First-principles data

Q: What does r2SCAN give for MgCdS2 (P4/mmm)?
A: The energy above hull is 69 meV/atom, the cohesive energy is 3.35 eV/atom and the density is 4.36 g/cm³.

Q: What does r2SCAN+rVV10 give for RbTcHCl₆ (P1)?
A: The energy above hull is 40 meV/atom, the cohesive energy is 3.23 eV/atom and the density is 3.08 g/cm³.